| Compound | Symmetry | System | Theory | Remark | Result | experiment |
|---|---|---|---|---|---|---|
| HfSnO4 | Pmmm, #47 | - | HSE06 | - | calculated largest energy gap near the Fermi level 3.840 eV; calculated energy of the lowest unoccupied state relative to the highest occupied state 3.840 eV | - |
| IrAlF6 | R-3, #148 | neutral Al-site vacancy, 32-atom cell | r2SCAN+D3(BJ) | doubtful | calculated largest energy gap near the Fermi level 1.255 eV | - |
| Ga5P2AsSb2 | C2, #5 | - | AM05 | - | calculated largest energy gap near the Fermi level 0.210 eV; calculated energy of the lowest unoccupied state relative to the highest occupied state 0.210 eV | - |
| SiO2 | C2/m | C substituting for O (site 8 of 8), 1 in 24 | HSE12s | - | calculated largest energy gap near the Fermi level 4.476 eV; calculated energy of the lowest unoccupied state relative to the highest occupied state 4.476 eV; net spin magnetic moment per cell 2 μB; largest local magnetic moment (spin contribution) 1.024 μB | undoped SiO2 (amorphous, fused silica): band gap 8.9 eV |